Simulation summary

monoclinic HfO₂ [P2₁/c, no. 14], nitrogen at an interstitial site, total magnetic moment 0 μB for q = +1 and 1 μB for q = 0, metastable configuration at q = +1 by DD-r2SCAN (remark: a lower electronic state was found; such values missed their lab check) => E_abs for electron photoemission to the conduction band from q = 0 (vertical) 6.07 eV
beta-Ga2O3 [C2/m], interstitial N, net spin 1 μB at charge +4 and 0 μB at charge +3 by DFT (r2SCAN) (remark: the same atoms are lower as another defect; one charge would lose its carrier to a band; the host also self-traps holes; such energies were too low in their lab check) => optical ionization energy (vertical) for hole detrapping from charge +4 1.43 eV